Calculated properties

| Crystal | Space group | Case | Functional | Remark | Result | experiment |
|---|---|---|---|---|---|---|
| Sn4Te3Se | Cmmm | (110) surface, ending in half a plane of Sn over 2 Te | r²SCAN+rVV10 | - | work function 4.01 eV | - |
| geikielite (MgTiO3) | R-3, no. 148 | Mg_Ti defect, under the most favorable growth conditions for the defect | r²SCAN with HSE06 band edges | - | defect formation energy ΔH_D,q (q = +1, E_F = E_V) 2.97 eV; defect formation energy ΔH_D,q (q = -1, E_F = E_V) 4.66 eV; defect formation energy ΔH_D,q (q = -2, E_F = E_V) 6.51 eV | - |
| Sr3GeO5 | P4/ncc, no. 130 | self-trapped electron polaron | r²SCAN | - | polaron self-trapping energy 0.43 eV; energy level below the conduction band minimum 2.65 eV; energy cost of the lattice distortion 2.22 eV; activation energy for hopping 0.43 eV | - |
| In2AlAs3 | I-4m2 | neutral As vacancy, site 2c at 0 0.5 0.25, As-rich | r²SCAN+rVV10 | - | formation energy 2.59 eV | - |
| Rb2Ag4S3 | C2/m, no. 12 | Cd_Ag defect, 4i site at (0.49, 0, 0.63) | r²SCAN with HSE06 band edges | - | transition level ε(0/1+) measured from the VBM 0.92 eV; donor ionization energy (0/1+) 0.02 eV | - |
| NaBaP3O9 | P212121 | Cl on O's site, site 4a at 0.01 0.06 0.93, in the growth that favours it most | r²SCAN with HSE06 band edges | - | formation energy for E_F in the middle of the band gap 1.75 eV | - |
| (10-1) Ca2MgMoO6 surface | P21/c, no. 14 | top layer O, then O, from the bulk band edges | HSE | - | E_vac − E_CBM 3.92 eV | - |
| CaAl2SiO6 | Cc, no. 9 | V_Si defect | r²SCAN with HSE06 band edges | further charges may be stable | transition level ε(2-/1-) measured from the VBM 2.64 eV; transition level ε(2-/1-) measured down from the CBM 4.00 eV; transition level ε(3-/2-) measured from the VBM 3.01 eV; transition level ε(3-/2-) measured down from the CBM 3.63 eV; transition level ε(4-/3-) measured from the VBM 3.96 eV; transition level ε(4-/3-) measured down from the CBM 2.69 eV | - |
| La3MgBi5 | P63/mcm, no. 193 | V_La⁰ defect, La-rich | r²SCAN+rVV10 | - | unrelaxed defect formation energy 4.33 eV | - |
| rhombohedral AlF3 | - | - | r²SCAN | - | heat of formation -3.87 eV atom⁻¹ | formation enthalpy = -3.9136 eV/atom (single crystal, 298.15 K, fluorine combustion calorimetry) |
| Ag2CoF6 | P42/mnm, no. 136 | - | r²SCAN+U | - | closest Co–F contact distance 1.84 Å; closest Ag–F contact distance 2.18 Å | - |
| Sr6ScAl(BO3)6 | R-3, no. 148 | La_Sr defect | r²SCAN with HSE06 band edges | further charges may be stable | transition level ε(0/1+) measured from the VBM 5.71 eV; donor ionization energy (0/1+) 1.18 eV; acceptor ionization energy (1-/0) 5.84 eV; transition level ε(1-/0) measured down from the CBM 1.05 eV; transition level ε(3-/1-) measured from the VBM 6.45 eV; transition level ε(3-/1-) measured down from the CBM 0.44 eV | - |
| Na3Tm2InSe6 | C2/m, no. 12 | Tm_Na defect, 4g site at (0, 0.33, 0), under growth conditions most favorable to the defect | r²SCAN+rVV10 with HSE06 band edges | further charges may be stable | defect formation energy ΔH_D,q (q = +2, E_F = E_V) -2.06 eV; defect formation energy ΔH_D,q (q = +1, E_F = E_V) -0.02 eV; defect formation energy ΔH_D,q (q = 0, E_F = E_V) 2.14 eV | - |
| (001) SrYScTe4 surface | P2/m, no. 10 | top layer half a plane of Sr, then 2 Te | r²SCAN+rVV10 | - | surface formation energy 0.55 J/m2 | - |
| YSbSe3 | P21/m, no. 11 | H_i defect, under the most favorable growth conditions for the defect | r²SCAN+rVV10 with HSE06 band edges | - | defect formation energy ΔH_D,q (q = +1, E_F = E_V) 0.88 eV; defect formation energy ΔH_D,q (q = 0, E_F = E_V) 1.82 eV; defect formation energy ΔH_D,q (q = -1, E_F = E_V) 2.30 eV | - |
| double perovskite Ba2ZnMoO6 | - | V_Mo defect | r²SCAN with HSE06 band edges | - | number of unpaired electrons per defect of charge -2 0.00; number of unpaired electrons per defect of charge -6 0.00 | - |
| Ni2P2Se3S3 | P1, no. 1 | - | HSE | - | theoretical monolayer band gap 2.79 eV | - |
| CaYAgZn | P4mm | (110) surface, ending in CaYAgZn over CaYAgZn | r²SCAN | - | surface formation energy 0.91 J/m2 | - |
| Y2O3 | - | Al hopping between interstitial positions, bixbyite, singly positive | RPA+ on r²SCAN's orbitals | this method missed its lab check | energy barrier for migration in three dimensions 0.83 eV | - |
| SnGe7Te8 | R3m, no. 160 | In_Sn defect | r²SCAN+rVV10 with HSE06 band edges | - | number of unpaired electrons per defect of charge 0 1; number of unpaired electrons per defect of charge -1 0.00 | - |
| Sr2B5O9(OH)·H2O | P1, no. 1 | self-localized hole | r²SCAN | - | polaron self-trapping energy 1.16 eV; level energy relative to the VBM (E − E_VBM) 2.70 eV; energy cost of the lattice distortion 1.54 eV | - |
| luzonite-type In3GaAs4 | P-43m | Mg on In's site | HSE | - | acceptor ionization energy (1-/0) 0.03 eV; transition level ε(1-/0) measured down from the CBM 0.55 eV | - |
| 6H-RbMgF3 | - | Li_Mg defect, 4f site at (1/3, 2/3, 0.65) | r²SCAN with HSE06 band edges | further charges may be stable | number of unpaired electrons per defect of charge 0 1; number of unpaired electrons per defect of charge -1 0.00 | - |
| Ir | P63/mmc | (10-11) surface, ending in Ir over Ir and Ir | r²SCAN | - | mean surface energy γ 2.74 J/m2; average isotropic surface stress (positive = tensile) 4.0 N/m | - |